Compound, Case, Theory, Remark, Defect level (+2/+1) above EV of a-In3GaZn2O8 [eV]
N on O's site with added H near the interface of amorphous HfO2 on amorphous In3GaZn2O8, 2.6 Å into the amorphous In3GaZn2O8 from interface 1, HISS, one site in one model; a metastable level in HSE06; the glass itself may hold the carrier; the passivant doesn't stay bonded at the defect; includes a wider rearrangement of the stack; the same calculation in HSE06 missed its lab check, 2.99